When Al substituting for Sn in SiSn (space group Pmna) (1 in 16) is calculated with HSE06, the DOS within ~0.4 eV of EF is 0.070 states/eV per atom.
When HfOsP (space group P31m) is calculated with MS-B86bl, the DOS within ~0.4 eV of EF is 0.446 states/eV per atom.
We ran MS-B86bl on As2Ca6Ni (space group P-62m) and found that its DOS within ~0.4 eV of EF is 0.513 states/eV per atom.
When Al8CoRh7 (space group I4/mmm) (close pair) is calculated with r²SCAN+rVV10, the DOS within ~0.4 eV of EF is 0.316 states/eV per atom and the defect–defect interaction energy (negative if attractive) is -0.045 eV.
We ran HISS on Zr substituting for W (site 1 of 3) in TaNbW4Mo2 (space group P-4m2) (25% Zr) and found that its DOS within ~0.4 eV of EF is 0.643 states/eV per atom.
When Pb on the In site (Pb_In) (site 3 of 3) in AlBa2In4Mg3 (space group P-4m2) (1 in 16) is calculated with r2SCAN, the DOS within ~0.4 eV of EF is 0.394 states/eV per atom.
We ran r²SCAN+rVV10 on AsBaMn2P (space group I4mm) (remark: doubtful: it relaxed to a cell whose proportions differ from the given one's by over 8%) and found that its DOS within ~0.4 eV of EF is 0.604 states/eV per atom, its spin polarization around the Fermi energy is -21.87 % and its largest local spin magnetic moment μ_spin is 3.925 Bohr magnetons.
When Pb substituting for Ag in ScAg4 (space group I4/m) (25% Pb) is calculated with LDA (remark: doubtful: the average over energy may be far from the value at the Fermi level itself, and can even change the other way), the DOS within ~0.4 eV of EF is 0.460 states/eV per atom.
When Ni on the Pt site (Ni_Pt) (site 2 of 2) in FePt4Rh5 (space group P4/mmm) (12.5% Ni) is calculated with r2SCAN (remark: not the ground state; doubtful), the DOS within ~0.4 eV of EF is 1.240 states/eV per atom, the spin polarization around the Fermi energy is -5.63 %, the total magnetization of the cell is 11.17 Bohr magnetons and the largest local spin magnetic moment μ_spin is 3.312 Bohr magnetons.
We ran HSE06 on Sn on the Al site (Sn_Al) (site 2 of 2) in D022 vanadium trialuminide (1 in 27) and found that its DOS within ~0.4 eV of EF is 0.099 states/eV per atom.
When Ba6MgSr2 (space group Cm) is calculated with r2SCAN, the DOS within ~0.4 eV of EF is 1.335 states/eV per atom and the formation energy referenced to the I4/mmm phases of Ba8Mg and Sr8Mg is 3.228 meV atom⁻¹.
We ran HSE06 on Ca2PtPd3Ga4 (space group C222) and found that its DOS within ~0.4 eV of EF is 0.369 states/eV per atom.
When P on the O site (P_O) (next to 2 Ir) in yttrium iridate (space group Fd-3m) (1 in 28) is calculated with r2SCAN, the DOS within ~0.4 eV of EF is 0.409 states/eV per atom.
We ran PBEsol on a neutral Au-site vacancy (V_Au) in AuCu3 (space group P6_3/mmc) (24-atom cell) and found that its DOS within ~0.4 eV of EF is 0.334 states/eV per atom.
When a neutral interstitial N atom (N_i) in C4MoNb6Ta (space group P3m1) (48-atom cell) is calculated with HSE06, the DOS within ~0.4 eV of EF is 0.294 states/eV per atom.
When a neutral interstitial O atom (O_i) in V2W (space group I4/mmm) (27-atom cell) is calculated with LDA, the DOS within ~0.4 eV of EF is 0.942 states/eV per atom.
We ran HSE06 on Nb8V (space group I4/mmm) and found that its DOS within ~0.4 eV of EF is 1.170 states/eV per atom.
When Ta2BP (space group P63/mmc) is calculated with HSE06, the DOS within ~0.4 eV of EF is 0.174 states/eV per atom.
We ran PBEsol on a neutral Cu-site vacancy (V_Cu) in CuF6Pt (space group P-31c) (48-atom cell) and found that its DOS within ~0.4 eV of EF is 0.532 states/eV per atom, its spin polarization around the Fermi energy is -50.49 %, its total magnetization of the cell is 7 Bohr magnetons and its largest local spin magnetic moment μ_spin is 0.727 Bohr magnetons.
When DyGe2Ni2 (space group I4/mmm) is calculated with PBEsol+SOC, the DOS within ~0.4 eV of EF is 1.564 states/eV per atom, the largest local spin magnetic moment μ_spin is 4.571 Bohr magnetons and the maximum on-site orbital magnetic moment (absolute value) is 2.779 Bohr magnetons.
We ran PBEsol on a neutral Pt-on-Ga antisite in NbPt6Ga (space group P4/mmm) (32-atom cell) and found that its DOS within ~0.4 eV of EF is 0.552 states/eV per atom.
When F on the C site (F_C) (next to 2 Ta and 4 Ti) in C5TaTi4 (space group I4/m) (1 in 15) is calculated with HSE06, the DOS within ~0.4 eV of EF is 0.183 states/eV per atom.
When Sb on the Se site (Sb_Se) (site 7 of 8) in MoSe8Ta2W (space group P1) (1 in 16) is calculated with rVV10, the DOS within ~0.4 eV of EF is 0.551 states/eV per atom.
When a neutral Pt-site vacancy (V_Pt) (next to 4 S and 2 Se) in Pt2S2SeTe (space group P2/m) (24-atom cell) is calculated with r2SCAN, the DOS within ~0.4 eV of EF is 0.381 states/eV per atom.
When Ga on the Al site (Ga_Al) (14-fold site) in Al2CuIr (space group Cmme) (1 in 24) is calculated with HSE06, the DOS within ~0.4 eV of EF is 0.066 states/eV per atom.
We ran HSE03 on As on the Ge site (As_Ge) (site 4 of 4) in CGe4 (space group P-1) (1 in 24) and found that its DOS within ~0.4 eV of EF is 0.101 states/eV per atom.
We ran HISS on a neutral Hf-site vacancy (V_Hf) in Hf2NTaTi (space group P4/mmm) (40-atom cell) and found that its DOS within ~0.4 eV of EF is 0.502 states/eV per atom.
When F on the O site (F_O) in Cl2OOs (space group Immm) (1 in 9) is calculated with mBEEF (remark: doubtful), the DOS within ~0.4 eV of EF is 0.251 states/eV per atom.
We ran PBEsol on Re on the Ge site (Re_Ge) in beta-molybdenum digermanide (1 in 18) and found that its DOS within ~0.4 eV of EF is 0.406 states/eV per atom.
We ran PBEsol on Co5IrPd6 (space group Cm) (close pair) and found that its DOS within ~0.4 eV of EF is 1.133 states/eV per atom, its spin polarization around the Fermi energy is -45.43 %, its largest local spin magnetic moment μ_spin is 2.003 Bohr magnetons and its defect–defect interaction energy (negative if attractive) is 0.044 eV.
When neutral Fe on the Mn site (Fe_Mn) (site 2 of 2) in FeMn3Ni12 (space group Cmmm) (32-atom cell) is calculated with HISS, the DOS within ~0.4 eV of EF is 0.181 states/eV per atom, the spin polarization around the Fermi energy is -2.28 %, the total magnetization of the cell is 46.02 Bohr magnetons and the largest local spin magnetic moment μ_spin is 4.014 Bohr magnetons.
When Cd3CuSc3Si2 (space group P-62m) is calculated with MS2, the DOS within ~0.4 eV of EF is 0.377 states/eV per atom.